{"formula": "pair of neutral Kr and In atoms in vacuum", "case": "ΔE = E_pair − ΣE_atom, lowest electronic state identified", "xc": "scalar-relativistic ωB97M-V", "remark": "not checked against measurements", "interaction energy (0.3 Å apart) [eV]": 10506.0, "interaction energy (0.35 Å apart) [eV]": 7147.4, "interaction energy (0.4 Å apart) [eV]": 5053.5, "interaction energy (0.45 Å apart) [eV]": 3559.6, "interaction energy (0.5 Å apart) [eV]": 2577.9, "interaction energy (0.6 Å apart) [eV]": 1467.2}
{"formula": "0.25 ML O(hcp)/Ru(0001)-(2×2)", "case": "C atom (bonded to H, N and C; one of 2 alike) of intact adsorbed pyridine, adsorbate coverage of 0.99 per nm²", "xc": "PBEsol ΔSCF on r²SCAN+rVV10 geometries", "remark": "not checked against measurements", "core-level C 1s binding-energy shift (relative to C bonded to H, N and C in gaseous pyridine, after adding the adsorbate-free surface's work function) [eV]": -1.10}
{"formula": "amorphous gallium zinc oxide with an atomic Ga:Zn ratio of 2:1", "case": "O atom (neighbours Ga at 1.86 Å (which has 3 O), Ga at 1.88 Å (4 O), Ga at 1.89 Å (4 O); 5.42 Å from the defect) at an O vacancy holding one H (charge 0; as H on metal; the missing O was bonded to 2 Ga and 1 Zn; nearest metals Ga at 1.9 Å, Ga at 2.0 Å, Zn at 2.1 Å, Ga at 2.6 Å and Zn at 3.1 Å)", "xc": "r²SCAN", "remark": "not checked against measurements; a learned potential made the glass; this form is never the stable one in HSE06", "isotropic ¹⁷O hyperfine coupling [MHz]": -64.1, "principal ¹⁷O hyperfine value (smallest in size) [MHz]": -55.1, "principal ¹⁷O hyperfine value (middle in size) [MHz]": -55.4, "principal ¹⁷O hyperfine value (largest in size) [MHz]": -81.7}
{"formula": "gas-phase abstraction from HfF4 by atomic hydrogen to form HfF3 and HF", "xc": "PBE0-D3(BJ)//ωB97X-D3(BJ)", "remark": "the same calculation in ωB97M-V missed its lab check on transition metals' reaction enthalpies; strong spin-orbit coupling is left out", "reaction enthalpy at 298 K [kJ/mol]": 93.9}
{"formula": "Y-doped wurtzite GaN with Y on 16.7% of cation sites", "case": "single-domain, fully relaxed Ga40Y8N48 supercell, one special quasi-random structure", "xc": "PBEsol", "remark": "not checked against measurements", "elastic constant C11 [GPa]": 274, "elastic constant C12 [GPa]": 127, "elastic constant C13 [GPa]": 110, "elastic constant C33 [GPa]": 267, "elastic constant C44 [GPa]": 72}
{"formula": "F-43m GaAs containing 8.1×10²⁰ cm⁻³ of S_As defects (3.7% of As sites)", "case": "periodically doped with neutral impurities, r2SCAN cell parameters from before doping, excluding SOC", "xc": "TASK on r²SCAN geometries", "remark": "the same calculation in HSE06 missed its lab check; the Fermi level is uncertain; the sampled k-points may miss some valleys", "Fermi level above the valence band edge [eV]": 2.214, "rise of the absorption edge [eV]": 0.741}
{"formula": "wurtzite ZnO with Mg on 66.7% of the cation sites", "case": "(0001) film at -3% biaxial strain, one quasi-random Mg32Zn16O48 cell, single domain", "xc": "r²SCAN", "remark": "not checked against measurements", "piezoelectric constant e33 [C/m²]": 1.10, "piezoelectric constant e31 [C/m²]": -0.73, "piezoelectric constant e15 [C/m²]": -0.59, "piezoelectric constant e31,f of a clamped film [C/m²]": -1.21}
{"formula": "β-Ga2O3", "case": "Ti–vacancy pair moving on the Ga sublattice, path: the lowest for long-range travel along one line, charge -2", "xc": "HSE06", "remark": "not checked against measurements", "lowest principal value of the saddle's elastic dipole less the ground state's orientation average (positive if it expands the crystal) [eV]": -3.9, "middle principal value of the saddle's elastic dipole less the ground state's orientation average (positive if it expands the crystal) [eV]": 10.8, "highest principal value of the saddle's elastic dipole less the ground state's orientation average (positive if it expands the crystal) [eV]": 12.1}
{"formula": "MoO2F2* on Mo(111)", "xc": "r²SCAN+rVV10//rev-vdW-DF2", "remark": "the same calculation in rev-vdW-DF2 missed its lab check on binding energies", "harmonic free energy of adsorption at 10 Pa (200 °C) [eV]": -4.76, "harmonic free energy of adsorption at 10 Pa (300 °C) [eV]": -4.47, "harmonic free energy of adsorption at 10 Pa (400 °C) [eV]": -4.18}
{"formula": "[InF6]3- (solvent: water)", "case": "singlet octahedral complex", "xc": "ωB97M-V/SMD//B3LYP-D4 with no outer waters", "intrinsic atomic orbital charge on In [e]": 1.61, "mean intrinsic atomic orbital charge per F ligand [e]": -0.77}
{"formula": "Fe6 cluster adsorbed on graphene", "case": "most favorable stacked or standing-up configuration", "xc": "r²SCAN+rVV10", "shortest Fe-Fe distance within the cluster [Å]": 2.33, "shortest distance to a surface C atom [Å]": 2.19, "net Bader charge on the cluster [e]": 0.99, "net Hirshfeld spin moment on the cluster [μB]": 18.6, "adhesion energy against the free cluster frozen in this shape (positive if bound) [eV]": 1.34}
{"formula": "one In atom on free-standing monolayer 1H-MoS2 with one Mo vacancy", "xc": "rev-vdW-DF2 on r²SCAN+rVV10 geometries", "remark": "not checked against measurements; a trap on the path costs more to leave; leaving the opening costs more", "barrier to pass through the sheet from where it lands [eV]": 0.06}